Computed values

With DFT (PBEsol), we obtain for Sn6AuNi5 (R-3, no. 148) (P = 12 GPa) (remark: without LO-TO splitting) a highest-frequency Γ mode without LO–TO splitting of 302 cm⁻¹.
With N12, we obtain for AuLaO2 (R-3m, no. 166) ((0001)-plane biaxial strain: +1%) (remark: without LO-TO splitting) a highest-frequency Γ mode without LO–TO splitting of 622 cm⁻¹.
Calculations on AuNbTa2 (P4/mmm, no. 123) with hybrid DFT (HSE06) (remark: without LO-TO splitting) yield a highest-frequency Γ mode without LO–TO splitting of 235 cm⁻¹.
Calculations on HfMn2Pt9 (P-3m1) with PET-OMat-S (machine-learned potential) (remark: without LO-TO splitting) yield a highest-frequency Γ mode without LO–TO splitting of 215 cm⁻¹.
Calculations on Ge6SiC (P3m1, no. 156) with GFN1-xTB (tight binding) (remark: without LO-TO splitting) yield a highest-frequency Γ mode without LO–TO splitting of 536 cm⁻¹.
Calculations on Ti2TaS5Se (P3m1) (at 3 GPa) with r2SCAN+D3(BJ) (remark: without LO-TO splitting) yield a highest-frequency Γ mode without LO–TO splitting of 420 cm⁻¹.
Calculations on Li2CdGeSe2Te2 (Fmm2) with hybrid DFT (HSE06) (remark: without LO-TO splitting) yield a highest-frequency Γ mode without LO–TO splitting of 355 cm⁻¹.
With EAM (force field), we obtain for AuAg4 (I4/m) (remark: without LO-TO splitting) a highest-frequency Γ mode without LO–TO splitting of 162 cm⁻¹.
Calculations on SrLaPt2Zn2 (P-3m1) with DFT (r2SCAN) (remark: without LO-TO splitting) yield a highest-frequency Γ mode without LO–TO splitting of 188 cm⁻¹.
With hybrid DFT (HSE06), we obtain for LaPdSi (P-6m2) (remark: without LO-TO splitting) a highest-frequency Γ mode without LO–TO splitting of 299 cm⁻¹.
With EAM (force field), we obtain for TiCu5 (Cmmm) (remark: doubtful: it relaxed to a cell whose proportions differ from the given one's by over 8%; without LO-TO splitting) a highest-frequency Γ mode without LO–TO splitting of 280 cm⁻¹.
Calculations on ZrScN2 (R-3m, no. 166) with DFT (PBEsol) (remark: without LO-TO splitting) yield a highest-frequency Γ mode without LO–TO splitting of 582 cm⁻¹.
Calculations on thallium arsenic selenide (Tl3AsSe3) (R3m, no. 160) (P = 0.5 GPa) with HSE03 (remark: without LO-TO splitting) yield a highest-frequency Γ mode without LO–TO splitting of 247 cm⁻¹.
Calculations on cubic diamond (carbon) with DFT-LDA (remark: without LO-TO splitting) yield a highest-frequency Γ mode without LO–TO splitting of 1320 cm⁻¹. Experiment gives it a highest zone-centre phonon of 1332.3 cm⁻¹ (diamond, Raman).
With DFT (PBEsol), we obtain for Mg5S3SeTe (Imm2, no. 44) (applied [100]–[010] shear of +4.5%) (remark: without LO-TO splitting) a highest-frequency Γ mode without LO–TO splitting of 371 cm⁻¹.
Calculations on AlGaSb2 (Pmm2, no. 25) with DFT (r2SCAN) (remark: without LO-TO splitting) yield a highest-frequency Γ mode without LO–TO splitting of 330 cm⁻¹.